Calculated properties

crystal & space group & case & theory & remark & result \\
\hline
Si4Ta5TiZr2 & No. 35 & uniaxial strain ∥ [010]: -3% & LDA & doubtful & strain energy 14.16 meV per atom \\
AgAsClIn & No. 156 & -2% (0001) biaxial strain & PET-MAD-S 1.6 (machine-learned potential) & - & strain energy 5.489 meV per atom; mean in-plane stress (negative in compression) -1.595 GPa \\
KSrZrNbO6 & P4/nmm & +2.25% biaxial strain in the (001) plane, other dimensions held & PET-MAD-S 1.6 (machine-learned potential) & - & strain energy 16.82 meV per atom; mean in-plane stress (negative in compression) 8.372 GPa \\
Ge5N8Sn & No. 6 & -1% (100) biaxial strain & PET-OMat-S (machine-learned potential) & - & strain energy 2.320 meV per atom; mean in-plane stress (negative in compression) -2.796 GPa \\
In3PAsSb & Cm & +3% uniaxial strain along [100], other dimensions held & PBEsol & - & strain energy 7.099 meV per atom; applied uniaxial stress (σ > 0 for tension) 2.870 GPa \\
PtS2Se2Sn & - & freestanding sheet, strained +3% along both in-plane axes & PBE & - & strain energy 19.92 meV per atom; mean in-plane stress (σ_xx + σ_yy)/2 (negative in compression) 2.502 N/m \\
stannite-type CdCu2SnTe4 & - & +2.4% (001) biaxial strain & PBEsol & - & strain energy 5.576 meV per atom; mean in-plane stress (negative in compression) 1.264 GPa \\
Janus SSeSn & - & +0.5% (0001) biaxial strain & PET-OMAD-S+D3(BJ) (machine-learned potential) & - & strain energy 0.358 meV per atom; mean in-plane stress (negative in compression) 0.533 GPa \\